## Ta(110) with a terrace F coverage of 7.3 nm⁻², etch step *TaF3 + *F → TaF4(g) (the Ta is an adatom, and takes F from the terrace), 1.23 nm² surface cell
r2SCAN+rVV10 results
interatomic Ta-F distance in the activated complex (bond made by the reaction): 2.78 Å
Ta-F separation at the saddle point (bond broken in the reaction): 2.21 Å
lower bound on the imaginary-mode wavenumber of the transition state: 33 cm^-1